DFT results

Compound & Symmetry & Case & Theory & He binding energy (one added atom) [eV] & Excess volume of the cell with one added He atom over the pristine cell [Å3] & ΔM$_{tot}$ of the cell on adding one He atom [Bohr magnetons] \\
\hline
Ti$_{3}$Ge & I$\bar{4}$ & interstitial helium & r2SCAN & -1.63 & 3.2 & 0.00 \\
high-temperature clinoenstatite (MgSiO3) & C2/c & interstitial He & r2SCAN & -0.93 & 4.6 & 0.00 \\